Simulation summary

We ran PBEsol on MgPbSnTe3 (P3m1) (+1.5% strain applied along the [0001] axis) and found that its calculated band gap is 0.00 eV.
We ran PBEsol on CuS4Sn2Y (P2/m) (remark: doubtful: the gap is so narrow that the bands may be inverted) and found that its electron effective mass is 0.45 electron masses.
We ran HSE06 on GeO4Ti (I-4) (lattice parameters set to SiGeO4 values) and found that its mean distance from the Ti site to its 4 nearest neighbours is 1.794 Å.
When N4Na2TiW (I-4) is calculated with RPA@r2SCAN, the formation energy is -0.75 eV per atom.